Computed values

[AM05] Cl8Hg2K2Pd (#12): calculated energy band gap = 1.79 eV
[r2SCAN] S2Se6Sn3W (#156) (remark: doubtful: it includes the strain energy of another functional's geometry): formation enthalpy = -0.19 eV atom⁻¹
[HSE06] AlAs5B2Ga2 (#160), R3m atomic arrangement with 10% mixed pairs: D_calc = 4.915 g/cm^3, mean nearest-neighbour distance = 2.236 Å, lattice parameter a = 3.756 Å, unit-cell parameter c = 93.34 Å
[MACE-MPA-0 (machine-learned potential)] Bi2Cu3KRb2 (#166): second-order elastic constant C44 = 6.60 GPa, ν (Hill average) = 0.354, aggregate compressional wave velocity VP = 2.306 km/s, S-wave velocity of the polycrystalline material = 1.096 km/s, elastic Debye temperature θD = 115.0 K